Simulation summary

| formula | symmetry | method | result |
|---|---|---|---|
| WNb₄Si₃ | #140 | r2SCAN | spin polarisation of the current, negative for the minority spin 0.00 %; lowest plasma frequency of any direction 2.79 eV; highest plasma frequency of any direction 3.44 eV; resistivity times mean free path 17.5 10⁻¹⁶ Ω m²; resistivity times mean free path, along the best axis 13.7 10⁻¹⁶ Ω m²; resistivity times mean free path, along the worst axis 20.4 10⁻¹⁶ Ω m² |
| Sn₂Cd₂Sb₃ | #166 | r2SCAN | spin polarisation of the current, negative for the minority spin 0.00 %; lowest plasma frequency of any direction 2.94 eV; highest plasma frequency of any direction 3.99 eV; resistivity times mean free path 24.8 10⁻¹⁶ Ω m²; resistivity times mean free path, along the best axis 21.5 10⁻¹⁶ Ω m²; resistivity times mean free path, along the worst axis 35.8 10⁻¹⁶ Ω m² |
| Ta₃CsTe₃ | #176 | r2SCAN | spin polarisation of the current, negative for the minority spin 0.00 %; lowest plasma frequency of any direction 0.96 eV; highest plasma frequency in r2SCAN 3.64 eV; resistivity times mean free path 27.9 10⁻¹⁶ Ω m²; resistivity times mean free path, along the best axis 11.3 10⁻¹⁶ Ω m²; resistivity times mean free path, along the worst axis 104.8 10⁻¹⁶ Ω m² |
| β-brass (CuZn) | Pm-3m | r2SCAN+rVV10 | spin polarisation of the current, negative for the minority spin 0.00 %; root-mean-square Fermi velocity 14.15 10⁵ m/s; lowest plasma frequency of any direction 9.97 eV; resistivity times mean free path 7.0 10⁻¹⁶ Ω m²; resistivity times mean free path, along the best axis 7.0 10⁻¹⁶ Ω m²; resistivity times mean free path, along the worst axis 7.0 10⁻¹⁶ Ω m² |
| Cu3SeS2 | I-4m2 | r2SCAN | spin polarisation of the current, negative for the minority spin 0.00 %; lowest plasma frequency of any direction 4.97 eV; highest plasma frequency of any direction 5.42 eV; resistivity times mean free path 9.0 10⁻¹⁶ Ω m²; resistivity times mean free path, along the best axis 8.4 10⁻¹⁶ Ω m²; resistivity times mean free path, along the worst axis 10.3 10⁻¹⁶ Ω m² |
| TcPaGe | #62 | PBEsol | spin polarisation of the current, negative for the minority spin 0.00 % |
| Y₅CN₄ | #139 | r2SCAN | spin polarisation of the current, negative for the minority spin 0.00 %; lowest plasma frequency of any direction 1.87 eV; highest plasma frequency of any direction 2.85 eV; resistivity times mean free path 30.4 10⁻¹⁶ Ω m²; resistivity times mean free path, along the best axis 25.7 10⁻¹⁶ Ω m²; resistivity times mean free path, along the worst axis 47.7 10⁻¹⁶ Ω m² |
| CuPaGe | #194 | r2SCAN | spin polarisation of the current, negative for the minority spin 0.00 %; lowest plasma frequency of any direction 1.24 eV; highest plasma frequency of any direction 1.49 eV; resistivity times mean free path 53.1 10⁻¹⁶ Ω m²; resistivity times mean free path, along the best axis 42.3 10⁻¹⁶ Ω m²; resistivity times mean free path, along the worst axis 60.8 10⁻¹⁶ Ω m² |
| NbTiS₄ | #12 | r2SCAN | spin polarisation of the current, negative for the minority spin 0.00 %; lowest plasma frequency of any direction 1.46 eV; highest plasma frequency of any direction 4.38 eV; resistivity times mean free path 20.0 10⁻¹⁶ Ω m²; resistivity times mean free path, along the best axis 12.9 10⁻¹⁶ Ω m²; resistivity times mean free path, along the worst axis 109.2 10⁻¹⁶ Ω m² |
| TaMgBa₂O₆ | #225 | r2SCAN | spin polarisation of the current, negative for the minority spin -100 %; lowest plasma frequency of any direction 1.81 eV; highest plasma frequency of any direction 1.81 eV; resistivity times mean free path 29.5 10⁻¹⁶ Ω m²; resistivity times mean free path, along the best axis 29.5 10⁻¹⁶ Ω m²; resistivity times mean free path, along the worst axis 29.5 10⁻¹⁶ Ω m² |
| NbRu | P4/mmm | r2SCAN | spin polarisation of the current, negative for the minority spin 18 %; lowest plasma frequency of any direction 6.31 eV; highest plasma frequency of any direction 7.10 eV; resistivity times mean free path 5.9 10⁻¹⁶ Ω m²; resistivity times mean free path, along the best axis 5.3 10⁻¹⁶ Ω m²; resistivity times mean free path, along the worst axis 6.2 10⁻¹⁶ Ω m² |
| NiLa₂Ge₆ | #64 | r2SCAN | spin polarisation of the current, negative for the minority spin 0.00 %; lowest plasma frequency of any direction 1.45 eV; highest plasma frequency of any direction 2.59 eV; resistivity times mean free path 43.0 10⁻¹⁶ Ω m²; resistivity times mean free path, along the best axis 30.1 10⁻¹⁶ Ω m²; resistivity times mean free path, along the worst axis 87.6 10⁻¹⁶ Ω m² |
| CuNdSb₂ | #129 | r2SCAN | spin polarisation of the current, negative for the minority spin 0.00 %; lowest plasma frequency of any direction 1.83 eV; highest plasma frequency of any direction 5.83 eV; resistivity times mean free path 20.7 10⁻¹⁶ Ω m²; resistivity times mean free path, along the best axis 15.0 10⁻¹⁶ Ω m²; resistivity times mean free path, along the worst axis 85.9 10⁻¹⁶ Ω m² |
| TaHfC₂ | #141 | r2SCAN | spin polarisation of the current, negative for the minority spin 0.00 %; lowest plasma frequency of any direction 5.04 eV; highest plasma frequency of any direction 6.52 eV; resistivity times mean free path 11.0 10⁻¹⁶ Ω m²; resistivity times mean free path, along the best axis 9.9 10⁻¹⁶ Ω m²; resistivity times mean free path, along the worst axis 14.2 10⁻¹⁶ Ω m² |
| GaZr₂C | #194 | r2SCAN | spin polarisation of the current, negative for the minority spin 0.00 %; lowest plasma frequency of any direction 1.85 eV; highest plasma frequency of any direction 4.62 eV; resistivity times mean free path 19.1 10⁻¹⁶ Ω m²; resistivity times mean free path, along the best axis 14.1 10⁻¹⁶ Ω m²; resistivity times mean free path, along the worst axis 65.3 10⁻¹⁶ Ω m² |
| AuPtSr₂ | #225 | r2SCAN+rVV10 | spin polarisation of the current, negative for the minority spin 0.00 %; root-mean-square Fermi velocity 7.32 10⁵ m/s; lowest plasma frequency of any direction 5.30 eV; resistivity times mean free path 14.1 10⁻¹⁶ Ω m²; resistivity times mean free path, along the best axis 14.1 10⁻¹⁶ Ω m²; resistivity times mean free path, along the worst axis 14.1 10⁻¹⁶ Ω m² |
| osmium digermanide | #12 | r2SCAN | spin polarisation of the current, negative for the minority spin 0.00 %; lowest plasma frequency of any direction 0.47 eV; highest plasma frequency of any direction 1.06 eV; resistivity times mean free path 185.3 10⁻¹⁶ Ω m²; resistivity times mean free path, along the best axis 106.2 10⁻¹⁶ Ω m²; resistivity times mean free path, along the worst axis 425.2 10⁻¹⁶ Ω m² |
| La2Co3Al9 | Cmcm | r2SCAN | spin polarisation of the current, negative for the minority spin 24 %; lowest plasma frequency of any direction 1.55 eV; highest plasma frequency of any direction 2.44 eV; resistivity times mean free path 36.2 10⁻¹⁶ Ω m²; resistivity times mean free path, along the best axis 28.1 10⁻¹⁶ Ω m²; resistivity times mean free path, along the worst axis 63.3 10⁻¹⁶ Ω m² |
| LiBaTe2 | P4/nmm | r2SCAN+rVV10 | spin polarisation of the current, negative for the minority spin 0.00 % |
| BeHfSi | #187 | r2SCAN+rVV10 | spin polarisation of the current, negative for the minority spin 0.00 %; root-mean-square Fermi velocity 6.49 10⁵ m/s; lowest plasma frequency of any direction 2.67 eV; resistivity times mean free path 44.8 10⁻¹⁶ Ω m²; resistivity times mean free path, along the best axis 42.2 10⁻¹⁶ Ω m²; resistivity times mean free path, along the worst axis 46.2 10⁻¹⁶ Ω m² |
| TaHf₂ScC₄ | #166 | r2SCAN | spin polarisation of the current, negative for the minority spin 0.00 %; lowest plasma frequency of any direction 3.24 eV; highest plasma frequency of any direction 3.62 eV; resistivity times mean free path 25.7 10⁻¹⁶ Ω m²; resistivity times mean free path, along the best axis 23.4 10⁻¹⁶ Ω m²; resistivity times mean free path, along the worst axis 32.2 10⁻¹⁶ Ω m² |
| Sr₁₄Ge₁₁N₆ | #59 | r2SCAN+rVV10 | spin polarisation of the current, negative for the minority spin 0.00 %; root-mean-square Fermi velocity 4.46 10⁵ m/s; lowest plasma frequency of any direction 0.83 eV; resistivity times mean free path 52.0 10⁻¹⁶ Ω m²; resistivity times mean free path, along the best axis 23.1 10⁻¹⁶ Ω m²; resistivity times mean free path, along the worst axis 224.5 10⁻¹⁶ Ω m² |
| GaTi₃N | #221 | r2SCAN | spin polarisation of the current, negative for the minority spin 0.00 %; lowest plasma frequency of any direction 1.91 eV; highest plasma frequency of any direction 1.91 eV; resistivity times mean free path 22.5 10⁻¹⁶ Ω m²; resistivity times mean free path, along the best axis 22.5 10⁻¹⁶ Ω m²; resistivity times mean free path, along the worst axis 22.5 10⁻¹⁶ Ω m² |
| Sb₂Te | #164 | r2SCAN | spin polarisation of the current, negative for the minority spin 0.00 %; lowest plasma frequency of any direction 8.80 eV; highest plasma frequency of any direction 9.29 eV; resistivity times mean free path 8.5 10⁻¹⁶ Ω m²; resistivity times mean free path, along the best axis 8.0 10⁻¹⁶ Ω m²; resistivity times mean free path, along the worst axis 8.8 10⁻¹⁶ Ω m² |